Computed values

[r2SCAN] amorphous oxide of Ga and Zn in the atomic ratio 1:2, Ga atom (neighbours O at 1.83, 1.85, 1.87 and 1.92 Å; nearest metal Ga at 3.13 Å; 2.21 Å from the defect) at interstitial H (charge +1; as a hydroxyl; nearest metals Ga at 2.2 Å, Ga at 2.4 Å, Zn at 2.5 Å, Zn at 2.7 Å and Zn at 2.9 Å) (remark: not checked against measurements; a learned potential made the glass; without the cell's charged background, about 0.2 eV higher per unit of positive charge; with the core hole its sign may differ): Ga 1s binding energy shift in the initial-state approximation, relative to the Ga mean in the pristine film = 0.39 eV, ΔE_B(Ga 1s, initial state) with respect to the same site in the defect-free cell = 0.58 eV
[r2SCAN] amorphous oxide of In and Ga in the atomic ratio 1:5, Ga atom (bonded to 5 O; 3.72 Å from the defect) at an O vacancy holding two H (charge +2; as one H on metal and a hydroxyl; the missing O was bonded to 3 Ga; nearest metals Ga at 1.9 Å, Ga at 2.2 Å, Ga at 2.3 Å, In at 3.5 Å and Ga at 3.7 Å) (remark: not checked against measurements; a learned potential made the glass; without the cell's charged background, about 0.2 eV higher per unit of positive charge; with the core hole its sign may differ): Ga 1s binding energy shift in the initial-state approximation, relative to the Ga mean in the pristine film = -0.32 eV, ΔE_B(Ga 1s, initial state) with respect to the same site in the defect-free cell = 0.00 eV
[r2SCAN] amorphous In-Ga oxide (In:Ga = 1:2), Ga atom (bonded to 4 O; to 5 O without the defect; 2.55 Å from the defect) at an O vacancy (charge 0; the missing O was bonded to 2 In and 2 Ga; nearest metals Ga at 1.5 Å, In at 1.8 Å, In at 2.2 Å, Ga at 2.5 Å and Ga at 3.7 Å) (remark: not checked against measurements; a learned potential made the glass; with the core hole its sign may differ): Ga 1s binding energy shift in the initial-state approximation, relative to the Ga mean in the pristine film = 0.35 eV, ΔE_B(Ga 1s, initial state) with respect to the same site in the defect-free cell = 0.17 eV
[r2SCAN] a-Ga2O3, Ga atom (bonded to 5 O; 2.38 Å from the defect) at interstitial H (charge -1; as a hydroxyl; nearest metals Ga at 2.4 Å, Ga at 2.4 Å, Ga at 2.5 Å, Ga at 3.0 Å and Ga at 3.2 Å) (remark: not checked against measurements; a learned potential made the glass; metals trap two of the electrons; without the cell's charged background, about 0.2 eV higher per unit of positive charge; with the core hole its sign may differ): Ga 1s binding energy shift in the initial-state approximation, relative to the Ga mean in the pristine film = 0.06 eV, ΔE_B(Ga 1s, initial state) with respect to the same site in the defect-free cell = 0.27 eV
[r2SCAN] amorphous oxide with a metal composition of In:Ga:Zn = 5:1:6, Ga atom (bonded to 4 O; 2.41 Å from the defect) at an O vacancy (charge +2; the missing O was bonded to 1 In, 1 Ga and 2 Zn; nearest metals Zn at 1.9 Å, Zn at 2.2 Å, Ga at 2.4 Å, In at 2.6 Å and Zn at 3.1 Å) (remark: not checked against measurements; a learned potential made the glass; without the cell's charged background, about 0.2 eV higher per unit of positive charge; with the core hole its sign may differ): Ga 1s binding energy shift in the initial-state approximation, relative to the Ga mean in the pristine film = 0.43 eV, ΔE_B(Ga 1s, initial state) with respect to the same site in the defect-free cell = 0.29 eV
[r2SCAN] amorphous oxide with a metal composition of In:Ga:Zn = 1:4:1, Ga atom (bonded to 5 O; 3.23 Å from the defect) at an O vacancy holding one H (charge +1; as H on metal; the missing O was bonded to 1 In, 1 Ga and 1 Zn; nearest metals Ga at 2.1 Å, Zn at 2.1 Å, In at 2.7 Å, Ga at 2.7 Å and Zn at 3.1 Å) (remark: not checked against measurements; a learned potential made the glass; without the cell's charged background, about 0.2 eV higher per unit of positive charge; with the core hole its sign may differ): Ga 1s binding energy shift in the initial-state approximation, relative to the Ga mean in the pristine film = 0.04 eV, ΔE_B(Ga 1s, initial state) with respect to the same site in the defect-free cell = 0.12 eV
[r2SCAN] amorphous oxide with a metal composition of In:Ga:Zn = 2:3:1, Ga atom (bonded to 4 O; 3.71 Å from the defect) at an O vacancy (charge 0; the missing O was bonded to 2 In and 1 Ga; nearest metals Ga at 1.5 Å, In at 2.4 Å, In at 2.5 Å, Zn at 2.9 Å and Ga at 2.9 Å) (remark: not checked against measurements; a learned potential made the glass; with the core hole its sign may differ): Ga 1s binding energy shift in the initial-state approximation, relative to the Ga mean in the pristine film = -0.60 eV, ΔE_B(Ga 1s, initial state) with respect to the same site in the defect-free cell = -0.05 eV
[r2SCAN] amorphous In-Ga-Zn oxide (In:Ga:Zn = 1:1:2), Ga atom (bonded to 4 O and 1 H; to 4 O without the defect; 1.72 Å from the defect) at an O vacancy holding one H (charge -1; as H on metal; the missing O was bonded to 1 In, 1 Ga and 2 Zn; nearest metals In at 1.6 Å, Ga at 1.6 Å, Zn at 2.5 Å, Ga at 2.9 Å and Zn at 2.9 Å) (remark: not checked against measurements; a learned potential made the glass; metals trap two of the electrons, and in HSE06 such forms are almost never as stable as charge +1; without the cell's charged background, about 0.2 eV higher per unit of positive charge; with the core hole its sign may differ): Ga 1s binding energy shift in the initial-state approximation, relative to the Ga mean in the pristine film = -0.14 eV, ΔE_B(Ga 1s, initial state) with respect to the same site in the defect-free cell = -0.38 eV
[r2SCAN] amorphous oxide of Ga and Zn in the atomic ratio 1:1, Ga atom (with a share of the trapped electrons; neighbours O at 1.85, 1.87 and 2.02 Å; nearest metal Ga at 2.55 Å; 1.7 Å from the defect) at an O vacancy (charge 0; the missing O was bonded to 2 Ga and 1 Zn; nearest metals Ga at 1.5 Å, Ga at 1.7 Å, Ga at 3.5 Å, Ga at 3.6 Å and Zn at 3.6 Å) (remark: not checked against measurements; a learned potential made the glass; includes a lasting rearrangement of the glass; with the core hole its sign may differ): Ga 1s binding energy shift in the initial-state approximation, relative to the Ga mean in the pristine film = 0.56 eV, ΔE_B(Ga 1s, initial state) with respect to the same site in the defect-free cell = 0.18 eV
[r2SCAN] amorphous In-Ga-Zn oxide (In:Ga:Zn = 2:1:1), Ga atom (bonded to 4 O; 3.49 Å from the defect) at an O vacancy (charge 0; the missing O was bonded to 3 In and 1 Zn; nearest metals In at 1.8 Å, Zn at 2.1 Å, In at 2.3 Å, In at 2.3 Å and Ga at 3.3 Å) (remark: not checked against measurements; a learned potential made the glass; with the core hole its sign may differ): Ga 1s binding energy shift in the initial-state approximation, relative to the Ga mean in the pristine film = 0.07 eV, ΔE_B(Ga 1s, initial state) with respect to the same site in the defect-free cell = 0.08 eV
[r2SCAN] amorphous Ga-Zn oxide (Ga:Zn = 2:1), Ga atom (bonded to 4 O; 2.23 Å from the defect) at interstitial H (charge +1; as a hydroxyl; nearest metals Ga at 2.2 Å, Ga at 2.4 Å, Ga at 2.6 Å, Ga at 3.1 Å and Zn at 3.3 Å) (remark: not checked against measurements; a learned potential made the glass; without the cell's charged background, about 0.2 eV higher per unit of positive charge; with the core hole its sign may differ): Ga 1s binding energy shift in the initial-state approximation, relative to the Ga mean in the pristine film = 0.04 eV, ΔE_B(Ga 1s, initial state) with respect to the same site in the defect-free cell = 0.24 eV
[r2SCAN] amorphous oxide of In and Ga in the atomic ratio 3:1, Ga atom (bonded to 4 O; 2.01 Å from the defect) at an O vacancy (charge +2; the missing O was bonded to 2 In and 2 Ga; nearest metals Ga at 2.0 Å, Ga at 2.1 Å, In at 2.6 Å, In at 2.7 Å and In at 3.6 Å) (remark: not checked against measurements; a learned potential made the glass; without the cell's charged background, about 0.2 eV higher per unit of positive charge; with the core hole its sign may differ): Ga 1s binding energy shift in the initial-state approximation, relative to the Ga mean in the pristine film = 0.19 eV, ΔE_B(Ga 1s, initial state) with respect to the same site in the defect-free cell = 0.22 eV
[r2SCAN] amorphous oxide with a metal composition of In:Ga:Zn = 1:3:6, Ga atom (bonded to 4 O; 3.54 Å from the defect) at an O vacancy holding one H (charge +1; as H on metal; the missing O was bonded to 1 Ga and 3 Zn; nearest metals Ga at 1.7 Å, Zn at 2.0 Å, Zn at 2.1 Å, Zn at 2.6 Å and Zn at 3.4 Å) (remark: not checked against measurements; a learned potential made the glass; without the cell's charged background, about 0.2 eV higher per unit of positive charge; with the core hole its sign may differ): Ga 1s binding energy shift in the initial-state approximation, relative to the Ga mean in the pristine film = -0.19 eV, ΔE_B(Ga 1s, initial state) with respect to the same site in the defect-free cell = -0.11 eV
[r2SCAN] amorphous oxide with a metal composition of In:Ga:Zn = 3:1:1, Ga atom (bonded to 6 O; 2.62 Å from the defect) at interstitial H (charge +1; as a hydroxyl; nearest metals Ga at 2.4 Å, In at 2.6 Å, Ga at 2.6 Å, In at 2.9 Å and In at 2.9 Å) (remark: not checked against measurements; a learned potential made the glass; without the cell's charged background, about 0.2 eV higher per unit of positive charge; with the core hole its sign may differ): Ga 1s binding energy shift in the initial-state approximation, relative to the Ga mean in the pristine film = -0.09 eV, ΔE_B(Ga 1s, initial state) with respect to the same site in the defect-free cell = 0.23 eV